- carbon at the [1$\bar{1}$0] tilt Σ11 (113) symmetric coincidence-site-lattice grain boundary in FCC Au, one impurity atom per 0.71 nm²: PBEsol (remark: the same calculation in r2SCAN missed its lab check) segregation energy from an interstitial site in bulk Au (negative if bound) (most stable site) -0.72 eV